DFT results

Within HSE, the S–vacancy complex (S_N–V_B) in c-BN (charge +1, spin 1/2, about Cs symmetry, nucleus: B with 3 N at 1.53 to 1.55 Å and 1 S at 1.88 Å, 3.1 Å from the atom with the most spin, mean of 2 alike) (remark: may be spin-contaminated) is found to have a ¹¹B quadrupolar coupling constant CQ of 1.17 MHz, a ηQ of 0.27, an integrated spin magnetization in the atom's Voronoi volume of 0.047 electrons, an atomic s spin population ρs (PAW sphere) of 0.004 electrons and a p-orbital spin population in the atom's PAW sphere of 0.029 electrons.